First-principles data

MnCoIrAl in F-43m was studied in r2SCAN meta-GGA, where its d(log moment)/d(log volume) equals 0.75 and its K equals 186 GPa. Within r2SCAN meta-GGA, cubic Fe₂AlSi in Fm3̄m is found to have a d(log moment)/d(log volume) of 1.42 and a K of 240 GPa.